First-principles data

We ran DD-PBE0 on HSE06 geometries on Au on Si's site in beta-Si3N4 [P63/m] (charge -2, spin 1/2, about C1 symmetry) and found that its total net spin on gold atoms is 0.48 electrons, its total net spin on nitrogen atoms is 0.48 electrons and its total net spin on silicon atoms is 0.04 electrons.
When a substitutional N dopant complexed with a substitutional Au dopant in Si (defect charge +1, electron spin 1/2, point symmetry ~C1) is calculated with HSE06, the total net spin on gold atoms is 0.19 electrons, the total net spin on nitrogen atoms is 0.01 electrons and the total net spin on silicon atoms is 0.81 electrons.
When Au at the Si position in low quartz (SiO2) (defect charge -2, electron spin 1/2, point symmetry ~C1) is calculated with PBEsol on HSE06 geometries, the total net spin on gold atoms is 0.53 electrons, the total net spin on oxygen atoms is 0.45 electrons and the total net spin on silicon atoms is 0.02 electrons.